Computed values

compound	symmetry	system	method	remark	surface formation energy [J/m2]	measured
ZrSiO4	I41/amd	(110) surface plane, 9.3 Å film	MACE-MPA-0 (machine-learned potential)	-	1.11	-
RuNiSi2	P21	(001) surface plane, 9.1 Å film	MACE-MPA-0+D3(BJ) (machine-learned potential)	-	2.41	-
Mo	Im-3m	(110) surface, 11.2 Å film	r2SCAN meta-GGA	doubtful: it includes the strain energy of another functional's geometry	3.04	Mo (Im-3m): mean surface energy = 1.96 J/m² (solid-vapor, at the melting point)
CoZn	P-6m2	(11-20) surface plane, 7.7 Å film	PET-OMat-S (machine-learned potential)	-	1.41	-
TiCrS2	P-3m1	(10-10) surface plane, 11.7 Å film	PET-OMat-S (machine-learned potential)	-	0.61	-
WGeSi	I4mm	(100) surface, 8.1 Å film	DFT (PBE)	doubtful: it includes the strain energy of another functional's geometry	2.25	-
B6P	R-3m	(10-11) surface plane, 9.5 Å film	SCAN	doubtful: it includes the strain energy of another functional's geometry	3.59	-
ordered ZnSe0.5Te0.5	P3m1	(11-20) surface plane, 8.3 Å film	DFT (PBEsol)	-	0.27	-
NiSb2	Pnnm	(001) surface plane, 9.7 Å film	DFT-LDA	-	1.26	-
brookite TiO2	-	(010) surface plane, 4.6 Å film	PET-MAD-S 1.6 (machine-learned potential)	-	0.92	TiO2 (brookite, Pbca): mean surface energy = 1 J/m² (calorimetry)
WC-type VN	P-6m2	(11-20) surface, 5.4 Å film	SevenNet-l3i5 (machine-learned potential)	-	2.84	-
Nb2SC MAX phase	P63/mmc	(11-20) surface, 4.9 Å film	DFT (PBEsol)	-	2.10	-
Tl2AlInSe4	I-42m	(100) surface, 8.0 Å film	r2SCAN meta-GGA	-	0.19	-
ordered Mg0.5Zn0.5O	Pmn21	(100) surface plane, 6.5 Å film	PW91	doubtful: it includes the strain energy of another functional's geometry	1.30	-
Mg2Zn	C2/c	(001) surface plane, 12.4 Å film	MACE-MPA-0 (machine-learned potential)	-	0.55	-
Si3CGe2	Imm2	(100) surface plane, 5.4 Å film	PET-MAD-S 1.6 (machine-learned potential)	-	1.23	-
ilmenite NaSbO3	-	(11-20) surface plane, 5.3 Å film	r2SCAN meta-GGA	-	1.10	-
NaCl-type LaSb	-	(001) surface plane, 19.6 Å film	DFT (PBE)	-	0.49	-
D019 WCo3	P63/mmc	(0001) surface, 8.1 Å film	EAM (force field)	-	1.80	-
Al3P2As	P3m1	(11-20) surface, 7.8 Å film	DFT-LDA	doubtful: it includes the strain energy of another functional's geometry	1.02	-
alpha-Ta	-	(110) surface plane, 7.0 Å film	DFT (PBE)	-	2.35	Ta (Im-3m): mean surface energy = 2.5 J/m² (solid at melting point)
ordered Ga0.2Al0.8Sb	Imm2	(100) surface plane, 8.7 Å film	DFT (PBEsol)	-	0.62	-
D019 Mg3Sn	-	(0001) surface plane, 10.3 Å film	r2SCAN meta-GGA	-	0.52	-
In2AlPSb2	Cm	(010) surface plane, 6.6 Å film	DFT (PBEsol)	-	0.59	-